Computed values

tetragonal ordered GaAs0.8Sb0.2 (I-4m2, No. 119) by PET-OMAD-S (machine-learned potential) => elastic constant C44 46.21 GPa, ν_H 0.249, hardness (Vickers, empirical estimate) 5.361 GPa, speed of sound (longitudinal, polycrystalline) 4.448 km/s, transverse acoustic velocity v_T in polycrystalline form 2.571 km/s, elastic-constant Debye temperature T_D 295.4 K
cubic NaMgSb (F-43m, No. 216) by LDA => elastic constant C44 23.45 GPa, ν_H 0.245, speed of sound (longitudinal, polycrystalline) 4.385 km/s, transverse acoustic velocity v_T in polycrystalline form 2.548 km/s, elastic-constant Debye temperature T_D 282.0 K
tetragonal NaBGeO4 (I-4, No. 82) by MACE-MPA-0+D3(BJ) (machine-learned potential) => elastic constant C44 43.46 GPa, ν_H 0.281, speed of sound (longitudinal, polycrystalline) 6.589 km/s, transverse acoustic velocity v_T in polycrystalline form 3.637 km/s, elastic-constant Debye temperature T_D 532.0 K
hexagonal Zr3CoNi2Al3 (P-62m, No. 189) by PET-OMat-S (machine-learned potential) => elastic constant C44 80.58 GPa, ν_H 0.318, speed of sound (longitudinal, polycrystalline) 5.769 km/s, transverse acoustic velocity v_T in polycrystalline form 2.982 km/s, elastic-constant Debye temperature T_D 394.9 K
rhombohedral Pb2Hg2SeTe3 (R-3m, No. 166) by PBEsol => elastic constant C44 19.93 GPa, ν_H 0.358, speed of sound (longitudinal, polycrystalline) 2.846 km/s, transverse acoustic velocity v_T in polycrystalline form 1.340 km/s, elastic-constant Debye temperature T_D 146.4 K
tetragonal Ba2YO4 (I4/mmm, No. 139) by PBEsol => elastic constant C44 36.20 GPa, ν_H 0.291, speed of sound (longitudinal, polycrystalline) 5.056 km/s, transverse acoustic velocity v_T in polycrystalline form 2.747 km/s, elastic-constant Debye temperature T_D 348.5 K
tetragonal TaTiCrRu (P4mm, No. 99) by MACE-MPA-0 (machine-learned potential) => elastic constant C44 71.04 GPa, ν_H 0.296, speed of sound (longitudinal, polycrystalline) 5.674 km/s, transverse acoustic velocity v_T in polycrystalline form 3.055 km/s, elastic-constant Debye temperature T_D 413.3 K
tetragonal Mg2HfIn (P4/mmm, No. 123) by PET-OMat-S (machine-learned potential) => elastic constant C44 53.07 GPa, ν_H 0.224, speed of sound (longitudinal, polycrystalline) 4.319 km/s, transverse acoustic velocity v_T in polycrystalline form 2.576 km/s, elastic-constant Debye temperature T_D 306.3 K
Fe2Ni3Cu (P4/mmm) by SevenNet-l3i5 (machine-learned potential) => elastic constant C44 94.45 GPa, ν_H 0.316, speed of sound (longitudinal, polycrystalline) 5.270 km/s, transverse acoustic velocity v_T in polycrystalline form 2.735 km/s, elastic-constant Debye temperature T_D 403.8 K
tetragonal Mg2TiGa (P4/mmm, No. 123) by MACE-MPA-0 (machine-learned potential) => elastic constant C44 63.11 GPa, ν_H 0.223, speed of sound (longitudinal, polycrystalline) 5.756 km/s, transverse acoustic velocity v_T in polycrystalline form 3.436 km/s, elastic-constant Debye temperature T_D 431.6 K
trigonal CaMg5Bi4 (P-3m1, No. 164) by PET-OMAD-S (machine-learned potential) => elastic constant C44 20.19 GPa, ν_H 0.278, speed of sound (longitudinal, polycrystalline) 3.366 km/s, transverse acoustic velocity v_T in polycrystalline form 1.867 km/s, elastic-constant Debye temperature T_D 202.8 K
tetragonal TiRu2Al3 (P4/mmm, No. 123) by PET-OMat-S (machine-learned potential) => elastic constant C44 98.24 GPa, ν_H 0.274, speed of sound (longitudinal, polycrystalline) 6.241 km/s, transverse acoustic velocity v_T in polycrystalline form 3.480 km/s, elastic-constant Debye temperature T_D 472.4 K
tetragonal LiBaScP2 (I-4m2, No. 119) by MACE-MPA-0 (machine-learned potential) => elastic constant C44 16.50 GPa, ν_H 0.289, speed of sound (longitudinal, polycrystalline) 4.801 km/s, transverse acoustic velocity v_T in polycrystalline form 2.616 km/s, elastic-constant Debye temperature T_D 303.5 K
tetragonal AgAlGeS4 (I-4, No. 82) by MACE-MPA-0 (machine-learned potential) => elastic constant C44 22.69 GPa, maximum zone-centre vibrational frequency of the computational cell 417.7 1/cm, ν_H 0.284, speed of sound (longitudinal, polycrystalline) 4.053 km/s, transverse acoustic velocity v_T in polycrystalline form 2.227 km/s, elastic-constant Debye temperature T_D 261.0 K
tetragonal Ti3Fe2Ga (P4/mmm, No. 123) by MACE-MPA-0 (machine-learned potential) => elastic constant C44 69.76 GPa, ν_H 0.320, speed of sound (longitudinal, polycrystalline) 5.970 km/s, transverse acoustic velocity v_T in polycrystalline form 3.072 km/s, elastic-constant Debye temperature T_D 427.3 K
rhombohedral Ca3SeO6 (R-3, No. 148) by MACE-MPA-0+D3(BJ) (machine-learned potential) => elastic constant C44 48.55 GPa, maximum zone-centre vibrational frequency of the computational cell 683.5 1/cm, ν_H 0.310, speed of sound (longitudinal, polycrystalline) 7.044 km/s, transverse acoustic velocity v_T in polycrystalline form 3.699 km/s, elastic-constant Debye temperature T_D 532.1 K
tetragonal TiZn2Si (P4/mmm, No. 123) by PET-OMat-S (machine-learned potential) => elastic constant C44 73.05 GPa, ν_H 0.254, speed of sound (longitudinal, polycrystalline) 5.822 km/s, transverse acoustic velocity v_T in polycrystalline form 3.344 km/s, elastic-constant Debye temperature T_D 454.6 K
In2AlP2As (I-4m2) by GFN1-xTB (tight binding) => elastic constant C44 26.40 GPa, ν_H 0.345, hardness (Vickers, empirical estimate) 3.419 GPa, speed of sound (longitudinal, polycrystalline) 4.668 km/s, transverse acoustic velocity v_T in polycrystalline form 2.269 km/s, elastic-constant Debye temperature T_D 260.4 K
trigonal ScTlGeBr6 (P312, No. 149) by PET-MAD-S 1.6 (machine-learned potential) => elastic constant C44 6.40 GPa, ν_H 0.338, speed of sound (longitudinal, polycrystalline) 2.293 km/s, transverse acoustic velocity v_T in polycrystalline form 1.134 km/s, elastic-constant Debye temperature T_D 115.6 K
rhombohedral As2SSe2 (R-3m, No. 166) by SevenNet-l3i5+D3(BJ) (machine-learned potential) => elastic constant C44 35.68 GPa, ν_H 0.293
trigonal MgSrAu2Zn2 (P-3m1, No. 164) by PET-OMat-S (machine-learned potential) => elastic constant C44 19.52 GPa, ν_H 0.317, speed of sound (longitudinal, polycrystalline) 3.245 km/s, transverse acoustic velocity v_T in polycrystalline form 1.681 km/s, elastic-constant Debye temperature T_D 201.4 K
tetragonal SrScAg5 (I-4m2, No. 119) by PET-OMat-S (machine-learned potential) => elastic constant C44 15.11 GPa, ν_H 0.342, speed of sound (longitudinal, polycrystalline) 3.454 km/s, transverse acoustic velocity v_T in polycrystalline form 1.692 km/s, elastic-constant Debye temperature T_D 202.3 K
hexagonal Mg3PtGa3Ge2 (P-62m, No. 189) by PET-OMAD-S (machine-learned potential) => elastic constant C44 32.81 GPa, ν_H 0.329, speed of sound (longitudinal, polycrystalline) 4.266 km/s, transverse acoustic velocity v_T in polycrystalline form 2.156 km/s, elastic-constant Debye temperature T_D 276.8 K
trigonal BaCaCu2Ag2 (P-3m1, No. 164) by PET-OMAD-S (machine-learned potential) => elastic constant C44 17.55 GPa, ν_H 0.323, speed of sound (longitudinal, polycrystalline) 3.348 km/s, transverse acoustic velocity v_T in polycrystalline form 1.713 km/s, elastic-constant Debye temperature T_D 200.8 K